{"compound": "zinc-blende GaP", "space_group": "F-43m", "system": "Nb atom occupying a Ga lattice site (Nb_Ga), lowest-energy configuration for each charge state", "method": "HSE06 hybrid DFT", "remark": "the spin is unsure; not checked against measurements", "ε(0/−) − Ev [eV]": 2.14, "dε(0/-1)/dP, referenced to the VBM [meV/GPa]": -8, "d(EC − ET)/dp, 0/-1 level [meV/GPa]": -12}
{"compound": "thermal ALD of NiSi2 on Si-terminated NiSi2(111) using NiCl2 and then Si2H6", "system": "doses: 10 Pa for 2 s then 100 Pa for 10 s, with 5 s purges", "method": "a mean-field microkinetic model on RPBE//rev-vdW-DF2 (worse than guessing on published processes)", "remark": "this model missed its lab check; growth may be false or begin too cold, as the functionals may put it too far downhill; growth from the precursor alone may be false; some by-products' volatility is assumed; saturation is unsure, as dense layers rebuild the surface; no growth of NiSi2", "net Ni growth per cycle at 300 °C [atoms/nm²]": 0.00}
{"compound": "hafnon (HfSiO4)", "system": "La-Si pair (La_Hf–Si_Hf), lowest-energy configuration for each charge state", "method": "r2SCAN meta-GGA", "remark": "the supercell may bias an open shell's anisotropy; not checked against measurements", "lowest principal value of the elastic dipole tensor for q = -2, EF = E_VBM (positive = expansive) [eV]": 27.2, "middle eigenvalue of the elastic dipole tensor, charge state -2, EF at the valence band maximum (positive for lattice expansion) [eV]": 31.4, "maximum principal elastic dipole, charge -2, EF − E_VBM = 0 (positive for expansion) [eV]": 33.9}
{"compound": "aluminum- and scandium-doped Pca2_1 Hf0.5Zr0.5O2 with the two dopants on 3.12% and 3.12% of the cation sites respectively and 1.56% of the O sites vacant for charge compensation", "system": "zero stress, single Hf15Zr15AlScO63 SQS cell, homogeneous polarization switching with polar and spacer layers interchanged", "method": "r2SCAN meta-GGA", "remark": "not checked against measurements; another path to the same state is lower", "ferroelectric switching barrier [meV per formula unit]": 63.6}
{"compound": "a 3-atom Ni cluster on α-cristobalite SiO2(101) with 2.4 OSiMe3 and 2.4 OH per nm²", "system": "lowest form found, unreacted with the surface", "method": "rev-vdW-DF2", "remark": "the same calculation in r2SCAN+rVV10 missed its lab check; may include a change of the surface itself; an atom lies within the surface; rests on an intact structure that is metastable against reacting with the surface", "binding energy per atom relative to isolated adatoms (positive = bound) [eV]": 0.68, "E_(N−1) + E1 − EN (adsorbed clusters and isolated adatom) [eV]": 1.72}
{"compound": "V_Ga close to the coherent Al0.5Ga0.5N/GaN(0001) heterointerface, Al0.5Ga0.5N strained to GaN", "system": "in Al0.5Ga0.5N, 3.5 Å from interface 2 (GaN (000-1), N face, against Al0.5Ga0.5N), 4 N neighbours", "method": "HSE06 hybrid DFT", "remark": "one site in one model; this method missed its lab check", "vertical transition level relative to the valence band maximum of GaN, q = -1 → -2 [eV]": 2.27, "relaxation energy after the vertical transition from charge -1 to -2 [eV]": 0.61, "vertical transition level relative to the valence band maximum of GaN, q = -2 → -1 [eV]": 1.10, "relaxation energy after the vertical transition from charge -2 to -1 [eV]": 0.56, "mass-weighted distortion ΔQ (-1/-2) [amu^½ Å]": 1.5}
{"compound": "an O vacancy with added Cl near the interface of amorphous Al2O3 on amorphous SiO2", "system": "0.6 Å into the amorphous Al2O3 from interface 1", "method": "r2SCAN meta-GGA", "remark": "one site in one model; includes a wider rearrangement of the stack; its depth differs with its charge; not checked against measurements", "chlorine binding energy (positive when bound, relative to the free atom) for a charge-conserving reaction at q = 0 [eV]": 1.80, "binding energy of Cl relative to a free Cl atom (positive if bound), Fermi level at the CBM of amorphous Al2O3 [eV]": 3.72}
{"compound": "transition state for the protolysis reaction In(CH3)3 + HN(CH3)2 → In(N(CH3)2)(CH3)2 + CH4 in the gas phase", "system": "singlet PES", "method": "ωB97X-D3(BJ)", "incipient H–C bond distance [Å]": 1.41, "H–C Mayer bond order (forming bond)": 0.54}
{"compound": "Cu3Sn", "space_group": "Pmmn", "system": "mode I cleavage on (100), D0a structure in the b < c < a setting, cleavage between atomic planes 1.35 Å apart, asymmetric terminations, Cu+Sn on one face and Cu on the other", "method": "r2SCAN meta-GGA", "unrelaxed E_sep (opening δ = 1.4 Å) [J m-2]": 1.755, "unrelaxed E_sep (opening δ = 1.9 Å) [J m-2]": 2.156, "unrelaxed E_sep (opening δ = 2.6 Å) [J m-2]": 2.510, "unrelaxed E_sep (opening δ = 3.6 Å) [J m-2]": 2.634, "decohesion energy for complete rigid separation [J m-2]": 2.665}
{"compound": "La,Ta-codoped polar orthorhombic ZrO2 (Pca2₁) with 6.25% La and 6.25% Ta on the cation sites", "system": "(001) layer under equibiaxial strain of 0%, one Zr28La2Ta2O64 special quasi-random cell, domain-wall-free polarization reversal through the tetragonal phase", "method": "r2SCAN+rVV10", "average displacement of the anions with respect to the cations [Å]": 0.555, "path-averaged Z* per anion [e]": -1.97}
{"compound": "In-Ga-O in the amorphous phase (In:Ga at. ratio 3:1)", "system": "In atom (bonded to 6 O at 2.10 to 2.33 Å), melt-quench model no. 7, without defects", "method": "r2SCAN with semicore states", "remark": "such values missed their lab check, which had only other elements; a learned potential made the glass", "¹¹⁵In C_Q [MHz]": 255}
{"compound": "monoclinic HfO2", "space_group": "P2_1/c", "system": "Ta-H pair (Ta_Hf–H_i), net spin moment: 0 μB for charge 0, 1 μB for charge -1", "method": "r2SCAN + one-dimensional multiphonon theory with HSE06 coupling", "remark": "from an extrapolated curve; such values missed their lab check badly, and real capture can be far faster", "direct nonradiative multiphonon electron capture cross section at T = 300 K, initial charge state 0 [cm²]": 4.4e-15}
{"compound": "amorphous In-Ga-Zn-O (In:Ga:Zn = 1:2:1)", "system": "Ga atom (bonded to 4 O; 2.38 Å from the defect) at interstitial H (charge +1; as a hydroxyl; nearest metals Ga at 2.4 Å, Ga at 2.8 Å, Ga at 2.8 Å, Zn at 2.8 Å and Ga at 2.9 Å)", "method": "r2SCAN meta-GGA", "remark": "such values missed their lab check; a learned potential made the glass; includes a lasting rearrangement of the glass", "⁷¹Ga quadrupole coupling constant (C_Q) [MHz]": -18.6, "quadrupolar asymmetry parameter ηQ": 0.20}
{"compound": "Ga-Zn-O in the amorphous phase (Ga:Zn at. ratio 1:1)", "system": "O atom (bonded to 3 Ga; 2.60 Å from the defect) at an O vacancy holding two H (charge +2; as one H on metal and a hydroxyl; the missing O was bonded to 2 Ga and 1 Zn; nearest metals Ga at 1.7 Å, Ga at 1.9 Å, Zn at 2.3 Å, Zn at 2.7 Å and Ga at 3.4 Å)", "method": "LAK on r2SCAN geometries", "remark": "such values missed their lab check; a learned potential made the glass", "¹⁷O quadrupole coupling C_Q (eQV_zz/h) [MHz]": 4.21}
{"compound": "suspended 6-cation-layer-thick TiO2 membrane cut parallel to the (101) plane of anatase (I41/amd)", "system": "2×1 cell, bare, 1 Al on Ti sites and 1 F on O sites per 39 Å² cell, dopants in the outermost cation layer", "method": "r2SCAN+rVV10", "remark": "this method missed its lab check", "Al segregation energy with respect to the middle of the slab (negative values favor segregation) [eV per Al]": -0.230}
{"compound": "bare tetragonal SrTiO3(001), SrO-ended", "system": "ordered monolayer of the thiol C4H10S (R-SH → RS* + H*, R = butyl, H* on a surface anion)", "method": "BEEF-vdW on rev-vdW-DF2 geometries", "remark": "not checked against measurements; a small difference, which magnifies errors; at one density or more, protons moved, so the layer isn't quite the equation's product", "grafting energy per additional molecule between grafting densities of 3.30 and 4.95 nm⁻² (negative = favourable) [eV]": -0.9}